Computed values

Task: estimate the PET-OMat-S (machine-learned potential) result for the (11-20) surface plane of Ti₃NiS₆ (No. 148) (film 5.8 angstroms in thickness).
Answer: surface energy 0.53 J/m²

Q: What does BEEF-vdW give for the (1 1 0) surface plane of HfTi₂C₃ (No. 139) (film 13.3 angstroms in thickness) (remark: doubtful: it includes the strain energy of another functional's geometry)?
A: The surface energy is 1.64 J/m².

Q: What does SCAN+rVV10 give for the (0 0 1) surface plane of Ta₆RhPt₅ (No. 71) (film 5.9 angstroms in thickness) (remark: doubtful: it includes the strain energy of another functional's geometry)?
A: The surface energy is 3.05 J/m².

Q: What does PET-MAD-S 1.6 (machine-learned potential) give for the (1 1 0) surface plane of V₅WRu₄ (No. 123) (film 6.3 angstroms in thickness)?
A: The surface energy is 2.72 J/m².

Q: What does HSE06 give for the (110) surface of TaW5 (C2/m) (6.0 Å film) (remark: doubtful: it includes the strain energy of another functional's geometry)?
A: The surface energy is 4.22 J/m².

Task: estimate the r2SCAN+SOC result for the (1 1 0) surface plane of WMoPt₄ (No. 123) (film 3.9 angstroms in thickness) (remark: doubtful: it includes the strain energy of another functional's geometry).
Answer: surface energy 2.53 J/m²

Q: What does HSE06 give for the (0 1 0) surface plane of K₂AuAgO₄ (No. 38) (film 6.4 angstroms in thickness)?
A: The surface energy is 0.21 J/m².

Q: What does r2SCAN+D3(BJ) give for the (010) surface of Rb4Au2O (C2/m) (4.3 Å film)?
A: The surface energy is 0.26 J/m².